Computed values

formula, space group, system, theory, remark, result
IrO9P3, P-1, at 300 K, DFT-r2SCAN, -, upper cut-off frequency enclosing 50% of the integrated spectral thermal conductivity κ(ω) 48 cm⁻¹; upper cut-off frequency enclosing 90% of the integrated spectral thermal conductivity κ(ω) 179 cm⁻¹
MgVO2, Fd-3m, -, r2SCAN+U, -, rms atomic displacement of magnesium per Cartesian direction at 0 K 0.047 Å; rms atomic displacement of vanadium per Cartesian direction at 0 K 0.037 Å; rms atomic displacement of oxygen per Cartesian direction at 0 K 0.051 Å
BaNbS6Ta, P3, at 300 K, r2SCAN+rVV10, -, "intragrain lattice thermal conductivity along a for a grain size of 100 nm 0.76 W/m·K; single-grain lattice thermal conductivity κl (b axis, 100 nm grain) 0.76 W/m·K; lattice thermal conductivity κL of an individual 100 nm crystallite along the c axis 0.46 W/m·K"
Ba2Ag2SeSF2, P4mm, -, DFT-r2SCAN, signs depend on the cell's orientation, frequency-doubling coefficient d31 1.26 pm/V; frequency-doubling coefficient d33 0.42 pm/V